DFT results

## Sr2TeSe in P4/mmm, no. 123
rSCAN results
remark: doubtful: it includes the strain energy of another functional's geometry
energy of mixing from SrTe and SrSe in the Fm-3m structure: 42.85 meV/atom